Computed values

Q: What does r²SCAN give for the (001) surface of VCoSi (Pnma) (6.8 Å film)?
A: The workfunction is 4.43 eV.

Q: What does PBEsol+D3 give for a neutral Si antisite on the Ge site (site 5 of 5) in ordered Si0.5Ge2.5N4 (Pm, no. 6) (28-atom supercell, elemental reference states) (remark: doubtful: it includes the strain energy of another functional's geometry)?
A: The E_form is -2.76 eV.

Q: What does r2SCAN+D3(BJ) give for a neutral missing Pt atom (site 2 of 2) in ordered TiPtS1.5Se2.5 (Pm, no. 6) (24-site supercell)?
A: The density of electronic states g(E) within roughly 0.4 eV on either side of the Fermi level is 0.311 states/eV per atom.

Q: What does LDA give for YTiCu6 (Pmm2, no. 25) (remark: doubtful: it includes the strain energy of another functional's geometry)?
A: The formation enthalpy is -0.10 eV atom⁻¹.

Task: estimate the r2SCAN+D3(BJ) result for ordered Ta0.25Nb0.75Se2 (P-3m1, no. 164).
Answer: theoretical density 6.881 g/cm³, average nearest-neighbour interatomic distance 2.593 Å, a 6.969 Å, c lattice constant 6.262 Å, average distance d_avg from Ta to the 6 nearest atoms 2.587 Å and average distance d_avg from Nb to the 6 nearest atoms 2.600 Å

Q: What does SG4 give for the (11-20) surface of InGa4As3Sb2 (R3m) (8.4 Å film)?
A: The EA is 3.83 eV.

Task: estimate the PBEsol result for an AgCuAl(0 1 0) slab (P2_1/m, no. 11) (4.4 Å thick film) (remark: doubtful).
Answer: density of electronic states g(E) within roughly 0.2 eV on either side of the Fermi level 0.547 states/eV per atom

Task: estimate the rVV10 result for a Fe-for-Pt substitution in 1T-PtS2 (P-3m1, no. 164) (dopant: Fe, 11.1%) (remark: doubtful: the moment doesn't fit the electron count, so bands are partly filled on this k-mesh).
Answer: net spin magnetisation per cell 1.481 μ_B and maximum local spin moment 1.230 μ_B

Task: estimate the HSE06 result for a Sr3MgIn(0 0 1) slab (Cmcm, no. 63) (8.7 Å thick film).
Answer: computed bandgap 0.00 eV

Task: estimate the MACE-MPA-0 (machine-learned potential) result for Zn7S3Te3Se (Cm, no. 8).
Answer: transverse sound velocity vt of the polycrystalline aggregate 2.164 km s⁻¹ and θD from elastic constants 247.5 K

Q: What does r²SCAN give for a BaPdGe3(1 0 0) slab (I4mm, no. 107) (4.5 Å thick film)?
A: The average nearest-neighbour interatomic distance is 2.699 Å, the separation of the film's two opposite outermost atomic planes is 2.802 Å and the shortest interatomic distance d_min is 2.471 Å.

Task: estimate the MVS result for a Cd-for-Ta substitution in M-type LuTaO4 (C2/c, no. 15) (dopant: Cd, 12.5%).
Answer: net spin magnetisation per cell 2.992 μ_B and maximum local spin moment 0.664 μ_B

Q: What does MS-PBEl give for a freestanding sheet of AuPS2 (Pm, no. 6) (1 monolayer) (remark: doubtful)?
A: The ionization energy is 4.83 eV.

Task: estimate the r²SCAN result for a Fe-for-Nb substitution in a sheet of NbTe2 (substituted fraction x = 1/12).
Answer: a 3.712 Å, z_max − z_min of the atomic positions 3.677 Å, average distance from the dopant site to its 6 nearest neighbors 2.682 Å and ΔA_atom/A_atom -0.026 %

Q: What does HSE06 give for Nb substituting for W (site 1 of 3) in W3Rh5 (Amm2) (1 in 12)?
A: The ΔE_sub is -0.96 eV.

Task: estimate the r²SCAN result for Pb substituting for Ag in SrMg9Ag2 (P6/mmm) (1 in 12) (remark: doubtful).
Answer: ΔE_sub 0.04 eV